Computed values

formula; space group; theory; ρλ product along the least favorable axis [×10⁻¹⁶ Ω m²]
RuNbTa; #156; DFT-r2SCAN; 15.0